First-principles data

bare Mo(100) following hydrogen adsorption, 2.5 × 10¹⁴ cm⁻² H added, reaction 1/2 H2(g) → H(surface), 0.79 nm² cell by r2SCAN+rVV10 (remark: this method missed its lab check; r2SCAN+rVV10's magnetism here may be an artefact) -> mean ΔE_rxn from zero up to this coverage -0.85 eV, mean energy change of the reaction on going from 1.3 nm⁻² to this coverage -0.87 eV